Calculated properties

LAK on r2SCAN geometries run on InGaZnO4 (amorphous), O atom (bonded to 2 In, 1 Ga and 1 Zn; 3.36 Å from the defect) at an O vacancy holding one H (charge -1; as H on metal; the missing O was bonded to 3 In and 1 Ga; nearest metals Ga at 2.0 Å, Ga at 2.2 Å, In at 2.3 Å, In at 2.3 Å and In at 2.9 Å) (remark: such values missed their lab check; a learned potential made the glass; metals trap two of the electrons, and in HSE06 such forms are almost never as stable as charge +1; includes a lasting rearrangement of the glass) finished: oxygen-17 quadrupolar coupling C_Q = 2.28 MHz